{"compound": "tetragonal CuCdTh₄", "space_group": "#97", "method": "LDA", "density of states within about 0.4 eV of the Fermi level [states/eV per atom]": 1.229}
{"compound": "HfZrS2Te2", "space_group": "Pm", "method": "LDA", "density of states within about 0.4 eV of the Fermi level [states/eV per atom]": 0.197}
{"compound": "hexagonal WV₂C₃", "space_group": "#190", "method": "r2SCAN", "density of states within about 0.4 eV of the Fermi level [states/eV per atom]": 0.735}
{"compound": "GeSi2C2Sn", "space_group": "P3m1", "system": "neutral Si-on-Ge antisite (site 2 of 2), 36-atom cell", "method": "PBE", "density of states within about 0.4 eV of the Fermi level [states/eV per atom]": 0.114}